First-principles data

formula & system & method & remark & E$_{TS}$ − E$_{IS}$ without zero-point energy [eV] \\
\hline
outward diffusion of F at the Ru/Si-terminated CsCl-type RuSi(110) surface & the most weakly bound atom of an adsorbed layer of 9.6 F atoms/nm² (7 per cell), with the others left on the surface, from its most stable site 2.15 to 4.3 Å deep to that up to 2.15 Å deep & BEEF-vdW on rescaled rev-vdW-DF2 geometries & not checked against measurements; the saddle leads to a state with a displaced host atom; not the effective barrier, as the route passes a lower minimum that would trap the atom & 0.31 \\